hydroxylated monoclinic HfO2(-111), with 2.3 terminal OH and 2.3 bridging OH per nm², C atom (in C3NiO3; bonded to O and Ni; one of 2 alike) of the adsorbed product of the step Ni(CO)4 → Ni(CO)3* + CO, coverage 0.76 per nm² by r²SCAN on r²SCAN+rVV10 geometries (remark: the product may have lower forms) → ground-state QTAIM charge of C 0.97 e